With PET-OMat-S (machine-learned potential), we obtain for Ti<sub>6</sub>GaSn [P-6m2, no. 187] a bulk elastic modulus of 114 GPa.
Calculations on Al2NP [P3m1] with PET-MAD-S 1.6 (machine-learned potential) yield a bulk elastic modulus of 123 GPa.
With SevenNet-l3i5 (machine-learned potential), we obtain for Co<sub>4</sub>NiGe<sub>10</sub> [I4/mmm, no. 139] a bulk elastic modulus of 116 GPa.
With PBE, we obtain for fluorite titanium dioxide a bulk elastic modulus of 247 GPa. In the lab, TiO2 (phase not stated) shows a bulk modulus of 214 GPa.